crystal & symmetry & system & method & remark & equilibrium activation energy of diffusion by Hf vacancies, from its most stable site (Hf-rich) [eV] & equilibrium activation energy of diffusion by Hf vacancies, from its most stable site (B-rich) [eV] \\
\hline
HfB2 & P6/mmm & Mg dissolved, chemical potentials bounded by the elemental phases or spontaneous vacancy formation, competing compounds not considered & RPBE on r2SCAN geometries & the same calculation in r2SCAN missed its lab check; may not be converged with the cell's size; this route is in doubt & 10.19 & 7.25 \\